Simulation summary

compound & symmetry & theory & average volume per atom [Å³/atom] \\
\hline
monoclinic Ti$_6$NbAl$_3$ & P2$_1$/m, no. 11 & r²SCAN & 16.7 \\
cubic MnNi$_2$Zn & Fm$\bar{3}$m, no. 225 & r²SCAN & 11.9 \\
Na4LaY3Te8 & R-3m & r2SCAN+rVV10 & 31.9 \\
orthorhombic Sr$_3$SnBr$_8$ & C222, no. 21 & r2SCAN+rVV10 & 39.1 \\
orthorhombic Zn$_3$Fe$_2$O$_7$ & Cmc2$_1$, no. 36 & r2SCAN+U & 9.9 \\
orthorhombic Cs$_2$RbPuO$_5$ & Immm, no. 71 & r2SCAN+U & 21.3 \\
InZrTe & I4/mmm & r²SCAN & 24.2 \\
tetragonal MnNiPd$_2$ & I4/mmm, no. 139 & r²SCAN & 13.8 \\